Calculated properties

wurtzite HgS (P63mc), (11-20) surface, 10.4 Å film by PBEsol (remark: doubtful: the cells may differ in a second way, such as a distortion that only some of them made, so their differences needn't come from the stated change) -> surface energy 0.20 J/m2
LaCoAl4 (Pmma), (001) surface, 6.9 Å film by PBEsol -> surface energy 1.30 J/m2
Mg2Zn3S5 (R3m), (11-20) surface, 7.7 Å film by PBE+D3(BJ) (remark: doubtful: it includes the strain energy of another functional's geometry) -> surface energy 0.68 J/m2
cubic ZrC, (001) surface plane, 14.0 Å film by r²SCAN -> surface energy 1.71 J/m2; vs measured: ZrC (Fm-3m): mean surface energy = 0.9 J/m²
orthorhombic ReP3 (Pnma), (001) surface plane, 10.3 Å film by PET-OMAD-S (machine-learned potential) -> surface energy 2.05 J/m2
tetragonal SnMnGe (P4/nmm), (100) surface plane, 10.8 Å film by SevenNet-0 (machine-learned potential) (remark: not the ground state) -> surface energy 0.52 J/m2
monoclinic Ag3LiCl4 (C2/m), (100) surface plane, 6.4 Å film by PBE -> surface energy 0.23 J/m2
hexagonal CuNi (P-6m2), (11-20) surface plane, 6.2 Å film by PBEsol -> surface energy 2.39 J/m2
rhombohedral ordered GeS0.5Te0.5 (R3m), (11-20) surface plane, 6.0 Å film by LDA -> surface energy 0.56 J/m2
monoclinic CuNi2Ru2 (C2/m), (001) surface plane, 16.1 Å film by PET-OMat-S (machine-learned potential) -> surface energy 3.04 J/m2
orthorhombic Al2Ba3Si2 (Immm), (010) surface plane, 5.0 Å film by PBEsol -> surface energy 0.66 J/m2
tetragonal WSi2 (I4/mmm), (100) surface plane, 6.5 Å film by PBE -> surface energy 2.70 J/m2
rhombohedral HgZnSeTe (R3m), (11-20) surface plane, 8.8 Å film by PBE -> surface energy 0.06 J/m2
hexagonal NbTa2N3 (P-62m), (10-10) surface plane, 13.5 Å film by PBE (remark: doubtful: it includes the strain energy of another functional's geometry) -> surface energy 3.26 J/m2
antifluorite Li2Se (Fm-3m), (110) surface, 17.0 Å film by PBEsol (remark: doubtful: it includes the strain energy of another functional's geometry) -> surface energy 0.49 J/m2
rhombohedral Al3Ga2As4Sb (R3m), (11-20) surface plane, 6.2 Å film by PBE+D3(BJ) (remark: doubtful: it includes the strain energy of another functional's geometry) -> surface energy 0.85 J/m2
rhombohedral ordered HgS0.5Te0.5 (R3m), (11-20) surface plane, 8.7 Å film by PBE -> surface energy 0.05 J/m2
tetragonal PtW (P4/mmm), (110) surface plane, 11.6 Å film by optB88-vdW -> surface energy 2.87 J/m2
rhombohedral CrAgS2 (R3m), (11-20) surface plane, 7.1 Å film by PBE -> surface energy 0.59 J/m2
trigonal Nb2C (P-3m1), (10-10) surface plane, 5.4 Å film by PET-OMAD-S (machine-learned potential) -> surface energy 2.91 J/m2
tetragonal CdMg2O3 (I4/mmm), (110) surface plane, 4.4 Å film by PBEsol -> surface energy 0.74 J/m2
α-VNaO3 (C2/c), (001) surface plane, 8.3 Å film by MACE-MPA-0 (machine-learned potential) -> surface energy 0.42 J/m2
trigonal ordered In0.5Sc0.5N (P3m1), (11-20) surface plane, 5.3 Å film by PBEsol -> surface energy 1.59 J/m2
tetragonal HfO2 (P42/nmc), (100) surface plane, 7.2 Å film by r²SCAN (remark: doubtful: it includes the strain energy of another functional's geometry) -> surface energy 1.28 J/m2
rock-salt HfN (Fm-3m), (001) surface plane, 4.5 Å film by PW91 (remark: doubtful: it includes the strain energy of another functional's geometry) -> surface energy 1.43 J/m2
orthorhombic WTaSi4 (Cmmm), (010) surface plane, 11.9 Å film by r2SCAN+SOC (remark: doubtful: it includes the strain energy of another functional's geometry) -> surface energy 2.32 J/m2
pyrite-type NiS2 (Pa-3), (001) surface, 5.5 Å film by LDA (remark: doubtful: it includes the strain energy of another functional's geometry) -> surface energy 0.54 J/m2
rhombohedral MgSiP2 (R-3m), (10-10) surface plane, 7.1 Å film by r²SCAN (remark: doubtful: it includes the strain energy of another functional's geometry) -> surface energy 0.85 J/m2
rhombohedral CSi3 (R3m), (11-20) surface plane, 9.9 Å film by LDA (remark: doubtful: it includes the strain energy of another functional's geometry) -> surface energy 1.09 J/m2
trigonal ordered Mg0.25Zn0.75S (P3m1), (11-20) surface plane, 3.8 Å film by RPBE (remark: doubtful: it includes the strain energy of another functional's geometry) -> surface energy 0.31 J/m2
beta-Ge3N4 (P63/m), (0001) surface plane, 4.6 Å film by r²SCAN (remark: doubtful: it includes the strain energy of another functional's geometry) -> surface energy 2.36 J/m2
monoclinic ordered CdSe0.25Te0.75 (Cm), (010) surface plane, 6.9 Å film by PBE -> surface energy 0.19 J/m2